Calculated properties

Q: What does HSE06 on r2SCAN geometries give for an O atom (bonded to 1 In and 3 Zn; 2.53 Å from the defect) at interstitial H (charge -1; as a hydroxyl; nearest metals Zn at 2.4 Å, In at 2.5 Å, Zn at 2.7 Å, In at 2.9 Å and In at 3.0 Å) in non-crystalline In–Ga–Zn oxide with [In]:[Ga]:[Zn] = 2:1:2 (remark: such values missed their lab check; a learned potential made the glass; it may ionize in a larger cell; metals trap two of the electrons, and in HSE06 such forms are almost never as stable as charge +1)?
A: The oxygen-17 quadrupolar coupling C_Q is -3.35 MHz.

Q: What does HSE06 give for interstitial Ar in ceria (CeO2) (Fm-3m) (with the pure elements as reservoirs) (remark: a lower state may be missing; not checked against measurements)?
A: The formation energy (E_F = E_g/2) is 5.47 eV, the equilibrium charge state for a mid-gap Fermi level is 0.00 e and the ΔE_f(q = 0) with the Fermi energy at the VBM is 5.47 eV.

Q: What does PBEsol ΔSCF on r2SCAN+rVV10 geometries give for a C atom (in C9H22N3, which has no bond to the surface; bonded to 3 H and N; one of 2 alike) of reacted N,N'-diisopropyl-N'',N''-dimethylguanidine (turned into C9H22N3 (with H from the slab, with no bond to the surface)) on α-cristobalite SiO2(101) with 4.9 single silanols per nm² (coverage 0.61 per nm²) (remark: not checked against measurements; other products may be lower)?
A: The core-level C 1s binding-energy shift (relative to C bonded to 3 H and N in gaseous Hguan, a mean over 2 such atoms) is 0.47 eV.

Task: estimate the PBEsol on HSE06 geometries result for Nb on Hf's site next to S on O's site in monoclinic HfO2 (P21/c) (charge -1, spin 1, on the O site with 3 Hf at a mean 2.08 Å, about C1 symmetry, nucleus: O with 2 Hf at 2.02 to 2.05 Å and 1 Nb at 2.16 Å, 2.16 Å from the atom with the most spin) (remark: the sign means little, as η is near 1).
Answer: ¹⁷O NQCC -1.85 MHz

Task: estimate the r2SCAN on HSE06 geometries result for Mg on C's site next to Sn on C's site in C (Fd-3m) (charge +1, spin 1/2, about Cs symmetry, nucleus: C with 4 C at 1.52 to 1.55 Å, 4.76 Å from the atom with the most spin, mean of 2 alike).
Answer: ∫(ρ↑ − ρ↓) dV over the atom's Voronoi cell 0.013 electrons

Task: estimate the PBEsol on rescaled r2SCAN geometries result for a free-standing 0.65 nm thick (111) film of Al2Sc (Fd-3m) (5 atomic layers, both faces Al-terminated and cut 1.64 Å above the next Sc layer, 300 K, current along [10-1]) (remark: not checked against measurements; very sensitive to the Fermi level).
Answer: conductance per unit width in the ballistic limit (Fermi energy shifted by -0.2 eV) 5.54 G₀/nm, conductance per unit width in the ballistic limit (Fermi energy shifted by -0.1 eV) 6.02 G₀/nm, conductance per unit width in the ballistic limit (Fermi energy shifted by +0.1 eV) 2.82 G₀/nm and conductance per unit width in the ballistic limit (Fermi energy shifted by +0.2 eV) 2.73 G₀/nm

Q: What does PBE0-D3(BJ) on r2SCAN+rVV10 geometries give for the reaction La-O + H2 → La-H + H-O of one molecule with one La-O bond in amorphous La2O3 (at one 2.41 Å bond picked as typical, with the attacked La bonded to 7 O, and the leaving O to 3 La at angles of 104° and 122° to the bond) (remark: barely checked against measurements; a learned potential made the glass; other bonds change too; probably about 0.2 eV too low, to judge by coupled cluster on molecules; the search is unsure in glasses with a metal; the attacked bond doesn't fully break; the product is barely a minimum)?
A: The E_act with respect to the molecule's most favorable state next to the bond is 0.41 eV.

Q: What does PBEsol ΔSCF on HSE06 geometries give for an O atom (bonded to 1 Zn at 1.90 Å, 1 Mg at 1.96 Å and 1 In at 2.07 Å; bonded to the added Mg; 2.1 Å into the amorphous InGaZnO4 from the interface) at Mg on Ga's site with added H (charge 0; 3.3 Å into the amorphous InGaZnO4 from the interface) in a stack of amorphous SiO2 on an amorphous InGaZnO4 substrate (structural model 2) (remark: atoms' shifts narrowly missed their lab check; one small model of the interface)?
A: The ΔBE(O 1s) vs. the interior mean of defect-free amorphous InGaZnO4 is -0.53 eV, the O 1s initial-state shift with respect to the average binding energy in the interior of the amorphous InGaZnO4 without the defect is -0.72 eV and the O 1s final-state shift, referenced to the mean peak position in the interior of the pristine amorphous InGaZnO4 is 0.19 eV.

Q: What does r2SCAN with HSE06 band edges give for the point defect Nb_Al in ordered In0.125Al0.875N (Cm) (alloy with ordered site occupancy, 4b crystallographic site with 4 adjacent nitrogen atoms, 1.90 Å away on average)?
A: The ZPL position for hole capture by a center of charge +1 is 2.69 eV, the Franck–Condon shift for hole capture at charge +1 is 0.76 eV, the average phonon energy ⟨ħω⟩ for hole trapping at a defect of charge +1 is 85 meV, the lower-bound Huang-Rhys factor for capture of a hole by the defect with charge +1 is 9.0, the classical NMP hole-capture barrier (initial charge state +1) is 1.23 eV and the emission linewidth at 300 K for hole capture by the +1 charge state is 0.62 eV.

Task: estimate the r2SCAN+rVV10 result for Pca2₁ Hf0.5Zr0.5O2 with 6.25% Y on cation sites and 3.12% Cl on anion sites (zero stress, one Hf15Zr15Y2O62Cl2 special quasirandom structure (SQS)).
Answer: average Born effective charge of Y 4.01 e, average Born effective charge of Hf 5.24 e, average Born effective charge of Zr 5.30 e, average Born effective charge of O -2.64 e and average Born effective charge of Cl -1.15 e

Task: estimate the r2SCAN result for the H_i–V_O complex in α-quartz germanium dioxide (charge -1, C2 symmetry, local vibrational mode: the 4th highest of 4, in a phonon gap) (remark: the structure may be metastable in r2SCAN).
Answer: fractional contribution to the kinetic energy of the mode from one oxygen atom located 0.97 Å from the defect hydrogen 0.31, fractional contribution of the defect's hydrogen atom to the kinetic energy of the mode 0.31, modal KE fraction (nearby O, higher value of 2) 0.08, fraction of the mode's kinetic energy on a nearby O atom (smaller contribution of 2 such atoms) 0.05 and tilt of the defect H atom's oscillation direction away from the c-axis 42 °

Task: estimate the BEEF-vdW on rescaled rev-vdW-DF2 geometries result for B migration toward the surface in a ferromagnetic Ni(100) slab (1.8 B/nm², most stable site at 2.15–4.3 Å depth → most stable site at depth ≤ 2.15 Å) (remark: not checked against measurements; a whole plane shifted sideways, so it may depend on the slab's size; the saddle leads to a state with a displaced host atom).
Answer: overall barrier height excluding zero-point energy 0.86 eV

Q: What does rev-vdW-DF2 give for atomic Al adsorbed on Al-terminated RuAl(100) precovered with 14.9 Al per nm² (supercell area of 1.61 nm²) (remark: this method missed its lab check on clean surfaces; the layer is metastable; the clean surface's cell may differ in width)?
A: The change in adsorbate binding energy from the clean surface (positive = weakened, negative = strengthened) is -0.79 eV.

Task: estimate the r2SCAN + T-matrix and Boltzmann transport result for the point defect Cr_Ga in beta-gallium oxide (C2/m) (octahedrally coordinated Ga site, +1 charge state, spin with 2 unpaired electrons, without carrier scattering, 1e20 cm⁻³ defects, at 300 K, single-mode RTA) (remark: this method missed its lab check on dopants that give free carriers; the defect's scattering is probably a little low; leaves out scattering by the defect's spin or reorientation; the change in the bonds probably reaches beyond the atoms calculated).
Answer: frequency below which phonons contribute 50% of κ_L 2.2 THz and phonon MFP at 50% thermal conductivity accumulation 81 nm

Task: estimate the DD-RSH-CAM result for Re on Mg's site in MgZnSe2 (P-4m2) (an ordered alloy) (remark: spin-orbit coupling matters here, and is left out; less sure for a partly filled d or f shell).
Answer: (3+/2+) level relative to the valence band maximum 0.44 eV, (3+/2+) level's depth below the conduction band minimum 3.32 eV, (2+/1+) level relative to the valence band maximum 1.08 eV, (2+/1+) level's depth below the conduction band minimum 2.68 eV, (1+/0) level relative to the valence band maximum 1.73 eV and (1+/0) level's depth below the conduction band minimum 2.02 eV

Task: estimate the LDA on r2SCAN+rVV10 geometries result for a polar Pca2_1 Hf0.5Zr0.5O2(001) slab between the (110) faces of two molybdenum electrodes shorted together (8 cation planes thick, ordered alloy, bcc Mo strained to fit the film, abrupt single-domain model, polarization counted from cubic fluorite, with W in place of all the outermost cations and 1 O added for each outermost cation at its top interface, polarized away from the top interface) (remark: not checked against measurements; the film became distorted at an interface).
Answer: out-of-plane electric field E_film (negative if opposed to the polarization P) -5.3 MV/cm

Task: estimate the LDA result for polar o-Hf0.5Zr0.5O2 co-doped on the cation sublattice with Ca (6.25%) and Ta (12.5%) (0 GPa, Hf13Zr13Ta4Ca2O64 quasirandom supercell, single configuration, single domain, 1-axis on the long axis, 3-axis on the polarization vector as defined from cubic fluorite) (remark: not checked against measurements).
Answer: piezoelectric coefficient d33 -3.6 pm/V, piezoelectric coefficient d31 -1.3 pm/V, piezoelectric coefficient d32 -2.2 pm/V, piezoelectric coefficient d15 -1.0 pm/V, piezoelectric coefficient d24 9.7 pm/V and d33,f of a substrate-clamped film along the c axis -4.89 pm/V

Task: estimate the rev-vdW-DF2 result for the reaction AlH3(N(CH3)3)* → AlH2(N(CH3)3)* + H* on Al/Rh-terminated RhAl(110) precovered with 3.0 PF3 per nm² (supercell area of 1.01 nm²).
Answer: length of the breaking Al-H bond in the transition state 2.49 Å, TS imaginary mode frequency with a frozen slab (absolute value) 306 1/cm, Q_ads^TS (Bader, net) 0.60 e and ZPVE correction to the forward barrier height -0.05 eV

Q: What does ωB97X-D3(BJ) give for the reaction CoCl2(g) + SiHCl3(g) → Co(SiCl3)Cl(g) + HCl(g) (remark: a ground state's spin is unsure)?
A: The ΔS_r(T = 298 K, P = 1 bar) is 2.6 J/(mol K) and the ΔZPE of reaction is -6.9 kJ/mol.

Q: What does r2SCAN+rVV10 give for a single silver atom supported on bare m-ZrO2(-111)?
A: The shortest interatomic distance to O at the equilibrium adsorption site (lowest in energy) is 2.27 Å, the vertical distance above the outermost atom of the clean surface, at the minimum-energy site is 1.16 Å, the Bader partial charge at the energetically preferred site is 0.05 e and the unsigned Hirshfeld spin moment of the adatom in its ground-state adsorption site is 0.61 μ_B.

Q: What does RPBE ΔSCF on r2SCAN+rVV10 geometries give for a Cl atom (bonded to 3 Pt of the surface) of the adsorbed product of the step SiH2Cl2 → SiH2Cl* + Cl* on clean Pt(111) (surface coverage 0.94 nm⁻²) (remark: its lab check passed, but had no case like this; the program warned about the relaxation's electronic state; the product may have lower forms)?
A: The Cl 2p3/2 binding energy (referenced to the Fermi level, calibrated to one measured line) is 198.51 eV.

Task: estimate the r2SCAN ΔSCF on r2SCAN+rVV10 geometries result for a surface N atom (bonded to H and Si, and to Zr of the adsorbate; accepting an H bond from N, donating an H bond to N; 0.1 Å above the adsorbate-free surface's top heavy atom) beside the adsorbed product of the step N-H* + Zr(NEtMe)4 → N-Zr(NEtMe)3* + HNEtMe on β-Si3N4(0001) termination carrying 6.0 NH2 + 6.0 NH per nm² (surface coverage 0.67 nm⁻²) (remark: its lab check passed, but had no case like this; the product may have lower forms).
Answer: N 1s binding energy (referenced to the vacuum level of the adsorbate-free surface, calibrated to one measured line) 400.18 eV, binding energy offset of the nitrogen 1s photoemission peak from the substrate's own peak -0.24 eV, N 1s core-level shift excluding final-state screening, relative to the same line of the substrate -0.20 eV and relaxation contribution to the N 1s chemical shift with respect to the substrate peak -0.04 eV

Q: What does LAK on r2SCAN geometries give for a Zn atom (bonded to 4 O at 1.95 to 2.14 Å) in non-crystalline In-Zn oxide of metal composition In:Zn = 2:1 (quenched structure 7, no defects) (remark: such values missed their lab check; a learned potential made the glass)?
A: The electric quadrupole interaction constant C_Q(⁶⁷Zn) is 33.5 MHz.

Task: estimate the TASK on r2SCAN+rVV10 geometries result for a short-circuited IrO2(100)/Hf0.5Zr0.5O2(001)/IrO2(100) capacitor with a polar Pca2_1 film and O-terminated electrodes (8 cation planes thick, ordered alloy, rutile IrO2 strained to fit the film, abrupt single-domain model, polarization counted from cubic fluorite, with 1 O added for each outermost cation at its top interface, polarized away from the top interface) (remark: the same calculation in HSE06 missed its lab check; the film became distorted at an interface).
Answer: electron SBH at the interface on the tail side of the polarization vector 4.50 eV, φ_Bn at the interface where P points from the film into the electrode 2.29 eV, p-type Schottky barrier with polarisation pointing away from the interface 0.86 eV and hole injection barrier at the electrode to which the polarization points 3.06 eV